First-principles data

## AgCu2AsS4 (I-42m)
hybrid DFT (HSE06) results
total magnetic moment per atom: 0.0 Bohr magnetons per atom